Computed values

Task: estimate the TASK result for a C dangling bond (backed by three Si, a C adatom over a second-layer C) with added Cl near the interface of SiO2 on the polar faces of 4H-SiC (0.4 Å into the amorphous SiO2 from interface 1, the Si face, (0001), of 4H-SiC against SiO2) (remark: one site in one model; shallow levels aren't counted; a lower structure may be missing; the passivant also bonds to other atoms; the defect moves or rebonds away from this site).
Answer: trap charge state in equilibrium with EF at Ev of 4H-SiC 2 e and stable charge state at the CBM of 4H-SiC 0.00 e

Q: What does B3LYP-D4/C-PCM give for the first intermediate in the cleavage of the Si–Ge bond of the SiGe cluster model Si(GeH₃)(OH)F-GeH₃ by OH⁻ in water (3 further explicit waters, etchant at 1 mol/L, associative path; at this point: adduct)?
A: The distance between the central Si and the leaving Ge is 2.408 Å.

Task: estimate the rev-vdW-DF2 result for an ordered monolayer of the phosphonic acid C8H19O3P (R-PO(OH)2 → RPO3H* + ½ H2, R = octyl) on adsorbate-free Ni(111) surface (4.81 molecules per nm², 1 per cell) (remark: this kind of calculation missed its lab check; such changes were mostly too negative).
Answer: overlayer-induced change in work function ΔW -1.26 eV

Task: estimate the r²SCAN+rVV10 result for the band of the bend of OH bonded to Si (mixed with the Si-O stretch of OH bonded to Si; motion of the slab's own bonds; the lower in wavenumber of 2 such; 2 modes per cell) at the reacting site before the step O-HfCl3* + glycol → O-HfCl2(OCH2CH2OH)* + HCl (earlier: HfCl4 binds at O-H and loses Cl as HCl) on α-cristobalite SiO₂(101) slab bearing 4.9 single silanols (≡Si-OH) per square nanometer of surface (1.6 nm² cell) (remark: not checked against measurements; less sure, as it couples to atoms that were held).
Answer: out-of-plane IR intensity per cell 57 km/mol

Q: What does RPBE//rev-vdW-DF2 give for the reaction Al(C2H5)3* → Al(C2H5)2* + C2H5* on Al-terminated RuAl(100) precovered with 2.5 acac per nm² (1.61 nm² cell, acac: acetylacetonate) (remark: the reactant is unbound in this method, so this means little)?
A: The forward barrier Ea,fwd, referenced to the adsorbed reactant is 1.18 eV.

Task: estimate the PBEsol on HSE06 geometries result for a pair made of a Mg-on-Al substitution and an Al vacancy defect in AlN (aluminium nitride) (charge -1, spin 3/2, about Cs symmetry, nucleus: Al with 4 N at 1.83 to 1.90 Å, 1.83 Å from the atom with the most spin, mean of 2 alike).
Answer: quadrupole coupling constant CQ(²⁷Al) -4.57 MHz and N↑ − N↓ in the atom's Voronoi cell 0.006 electrons

Q: What does harmonic transition-state theory on r²SCAN+rVV10//rev-vdW-DF2 give for the reaction CH3NC(CH3)(O)NCH3* → CH3NC(CH3)O* + CH3N* on Cu(111) (remark: the same calculation in rev-vdW-DF2 missed its lab check on barriers)?
A: The base-10 logarithm of the forward reaction rate constant in s⁻¹ at 200 °C is 10.6, the base-10 logarithm of the forward reaction rate constant in s⁻¹ at 300 °C is 11.1, the base-10 logarithm of the forward reaction rate constant in s⁻¹ at 400 °C is 11.5 and the log10 of the reverse rate coefficient in s⁻¹ per surface site at 300 °C, for unit coverages of the reacting species is -4.0.

Q: What does LC-ωPBE-D3(BJ)/SMD//B3LYP-D4 give for the aqueous oxidation of the Ge-Si bond of Ge(SiH3)(OH)2-SiH3 (a cluster model of SiGe) by H2O2 (1 further explicit water, etchant at 1 mol/L, multistep oxidation) (remark: this method missed its lab check; no saddle was found, so a constrained structure stands in for it; in ωB97M-V/SMD it lies below a neighboring minimum, so is no barrier from that side)?
A: The relative free energy of TS2 at 25 °C (Ge-Si cleavage, separated reactants taken as zero) is 99.9 kJ/mol.

Task: estimate the r²SCAN+rVV10//rev-vdW-DF2 result for PF₃-precovered (1.7 nm⁻²), Si-terminated NiSi₂(111) with adsorbed SiH₃N(CH₃)₂ (1.15 nm² cell) (remark: the same calculation in rev-vdW-DF2 missed its lab check on clean surfaces; an adsorbed state may be short-lived).
Answer: binding energy to the surface (negative if bound) -1.22 eV and change in adsorption energy relative to the clean surface (positive = weaker binding) -0.16 eV

Q: What does r2SCAN give for an O atom (bonded to 3 In and 1 Zn; 3.60 Å from the defect) at an O vacancy (charge 0; the missing O was bonded to 3 In; nearest metals In at 2.0 Å, In at 2.3 Å, In at 2.6 Å, Zn at 3.2 Å and Zn at 3.3 Å) in amorphous indium zinc oxide with an atomic In:Zn ratio of 1:1 (remark: such values missed their lab check; a learned potential made the glass; it may ionize in a larger cell)?
A: The C_Q (e²qQ/h) of ¹⁷O is 2.78 MHz and the quadrupolar asymmetry parameter ηQ is 0.47.

Q: What does LAK on r²SCAN geometries give for an O atom (bonded to 3 In and 1 Zn; 3.05 Å from the defect) at interstitial H (charge -1; as a hydroxyl; nearest metals Zn at 2.4 Å, Zn at 2.5 Å, In at 2.7 Å, In at 3.0 Å and Zn at 3.1 Å) in amorphous In-Ga-Zn oxide (In:Ga:Zn = 5:1:3) (remark: such values missed their lab check; a learned potential made the glass; it may ionize in a larger cell; metals trap two of the electrons, and in HSE06 such forms are almost never as stable as charge +1; the sign means little, as η is near 1)?
A: The C_Q (e²qQ/h) of ¹⁷O is 2.00 MHz.

Task: estimate the r²SCAN ΔSCF on r²SCAN+rVV10 geometries result for a Cl atom (bonded to Ge, and to Ru of the surface) of intact adsorbed GeCl4 on Ru(0001), with a quarter layer of O in hcp hollows (2×2) (coverage 0.99 per nm²) (remark: not checked against measurements; at best metastable, as a reacted form is lower).
Answer: Cl 2p3/2 binding energy shift relative to Cl bonded to Ge in gas-phase GeCl₄ (work function of the adsorbate-free surface added) -1.73 eV, Cl 2p3/2 BE shift, initial-state part (adsorbate-free surface WF added, reference: Cl bonded to Ge in gas-phase GeCl₄) 1.11 eV and Cl 2p3/2 BE shift due to final-state effects, referenced to Cl bound to Ge in GeCl₄ vapor (WF of the adsorbate-free surface added to the BE) -2.84 eV

Q: What does harmonic transition-state theory on RPBE//rev-vdW-DF2 give for Mo(NH₃)I₂* → Mo(NH₂)I₂* + H* on the Mo/N-terminated β-Mo₂N(001) surface (remark: the barrier may be too low, as DFT didn't follow the whole path)?
A: The base-10 logarithm of the forward reaction rate constant in s⁻¹ at 200 °C is 1.9, the base-10 logarithm of the forward reaction rate constant in s⁻¹ at 300 °C is 3.8 and the base-10 logarithm of the forward reaction rate constant in s⁻¹ at 400 °C is 5.1.

Task: estimate the RPBE//rev-vdW-DF2 result for adsorbed Rh atom on MnP-structured RhSi(011) (setting b < a < c) with Si termination and a precoverage of 2.5 Cl per nm² (1.58 nm² cell) (remark: the same calculation in rev-vdW-DF2 missed its lab check on clean surfaces).
Answer: formation energy, Rh(s) reference 0.48 eV and change in adsorption energy relative to the clean surface (positive = weaker binding) -0.06 eV

Q: What does RPBE//rev-vdW-DF2 give for the decomposition of adsorbed SiH₄ to adsorbed SiH₃ and adsorbed H on silicon-terminated TaSi₂(10-12) with 11.8 preadsorbed silicon atoms per square nanometer (1.53 nm² cell) (remark: not checked against measurements)?
A: The energy of reaction with all species adsorbed separately is -1.26 eV.

Task: estimate the HSE06 result for Cu_Ga defect near the interface between amorphous Al₂O₃ and the amorphous InGaZnO₄ beneath it (0.5 Å into the amorphous InGaZnO4 from interface 2, at a site bonded to 5 O, Fermi level at the VBM of amorphous InGaZnO4, against fcc Cu and α-Ga) (remark: one site in one model; a hybrid's energy for a metal is a doubtful reference; not checked against measurements).
Answer: formation energy of the defect with charge q = 0 3.79 eV, formation energy of the defect with charge q = -1 5.10 eV and formation energy of the defect with charge q = -2 8.26 eV

Q: What does r2SCAN give for vacant O site near the junction of Al₂O₃ with the (001) surface of Si (2.3 Å into the amorphous Al2O3 from interface 2, the lower (001) face of Si against Al2O3, at a site bonded to 3 Al) (remark: one site in one model; includes a wider rearrangement of the stack; not converged with the cell's size; a lower structure may be missing; the same calculation in HSE06 missed its lab check)?
A: The effective Hubbard correlation energy U of the defect at charge +1 is 0.05 eV.

Q: What does r2SCAN give for an In atom (bonded to 6 O; 4.00 Å from the defect) at an O vacancy with one H 3.2 Å away (charge -1; as H on metal; the missing O was bonded to 4 Zn; the metals nearest to the vacant site are Zn at 1.5 Å, Zn at 1.6 Å, Zn at 2.0 Å, Zn at 2.7 Å and Zn at 3.2 Å) in amorphous In-Zn oxide (In:Zn = 1:3) (remark: not checked against measurements; a learned potential made the glass; it may ionize in a larger cell; metals trap two of the electrons, and in HSE06 such forms are almost never as stable as charge +1; without the cell's charged background, about 0.2 eV higher per unit of positive charge; with the core hole its sign may differ)?
A: The In 1s binding energy shift in the initial-state approximation, relative to the In mean in the pristine film is 0.11 eV and the In 1s binding energy shift without final-state effects, relative to the same atom in the absence of the defect is 0.02 eV.

Task: estimate the r2SCAN result for Pbcn-phase HfO₂ with Mg and Ta substituting 3.12% and 6.25% of the cations, respectively (stress-free, one quasi-random Hf29Ta2MgO64 cell) (remark: not checked against measurements).
Answer: energy above the polar orthorhombic phase (Pca2_1) 7.2 meV per formula unit

Task: estimate the r²SCAN+rVV10 result for the band of the umbrella of CH3 bonded to C (mixed with the antisymmetric deformation of CH3 bonded to C; the higher in wavenumber of 2 such; one mode per cell) at the reacting site before the step Et* → CH2=CH2* + H* (earlier: Et is adsorbed alone) on bare Mo(110) (1.1 nm² cell) (remark: not checked against measurements).
Answer: out-of-plane IR intensity per cell 3.7 km/mol

Q: What does DD-r²SCAN give for a pair made of Au on a lattice site and Bi on a lattice site in Si (elemental silicon) (net spin 0 μB at charge 0 and 1 μB at charge -1) (remark: the spin is unsure; such values missed their lab check)?
A: The free-to-bound emission linewidth at 0 K (electron capture in charge state 0) is 0.09 eV and the spectral width of the emission at T = 0 K (h⁺ capture, initial q = -1) is 0.09 eV.

Q: What does PBEsol on r²SCAN geometries give for Ca in solid solution in HfN (hafnium mononitride) (#225) (rich limits set by the pure elements or spontaneous vacancies, ignoring other compounds) (remark: the same calculation in r2SCAN missed its lab check)?
A: The Q (V_Hf mechanism, equilibrium, Hf-rich, from the most stable site) is 6.78 eV and the equilibrium Ea for Hf-vacancy-assisted diffusion from the ground-state site, N-rich is 4.89 eV.

Q: What does r2SCAN give for an O atom (bonded to 3 Ga; 3.89 Å from the defect) at interstitial H (charge -1; as H on metal; nearest metals Ga at 1.6 Å, Ga at 2.9 Å, In at 3.4 Å, In at 3.4 Å and Ga at 3.5 Å) in amorphous indium gallium oxide with an atomic In:Ga ratio of 1:5 (remark: not checked against measurements; a learned potential made the glass; usually not the lowest form at this charge; without the cell's charged background, about 0.2 eV higher per unit of positive charge; with the core hole its sign may differ)?
A: The O 1s binding energy shift in the initial-state approximation, relative to the O mean in the pristine film is 0.36 eV and the O 1s binding energy shift without final-state effects, relative to the same atom in the absence of the defect is 0.06 eV.

Task: estimate the PBEsol result for layered hexagonal (held flat) GaN with Zn on 8.33% of the cation sites and Sn on 8.33% of the cation sites (stress-free, one quasi-random Ga40Zn4Sn4N48 cell) (remark: not checked against measurements).
Answer: lattice constant a 3.338 Å and lattice constant c 4.773 Å